We ran r2SCAN on anticotunnite Mg2Si and found that its principal EFG component V_zz at the Si site is 0.97 ×10²¹ V/m² and its η_Q(Si) is 0.30.
When Fe2Rh7Pt2 (P-1) is calculated with r2SCAN, the principal EFG component V_zz at the Fe site is -0.91 ×10²¹ V/m² and the η_Q(Fe) is 0.41.
When silver subfluoride (Ag2F) is calculated with r2SCAN, the principal EFG component V_zz at the Ag site is -4.79 ×10²¹ V/m², the η_Q(Ag) is 0.00, the principal EFG component V_zz at the F site is 5.54 ×10²¹ V/m² and the η_Q(F) is 0.00.
We ran r2SCAN on Mn2FeSe4 (C2/m) and found that its principal EFG component V_zz at the Mn site is 0.34 ×10²¹ V/m², its η_Q(Mn) is 0.76, its abs(C_Q) for Mn is 2.72 MHz, its highest-frequency Mn NQR line is 0.749 MHz, its principal EFG component V_zz at the Fe site is -3.83 ×10²¹ V/m² and its η_Q(Fe) is 0.73.